Q: What does HISS give for a (110)-oriented MoRu2Ni2 surface (I4mm) (5.5 Å slab)?
A: The work function Φ is 4.7 eV.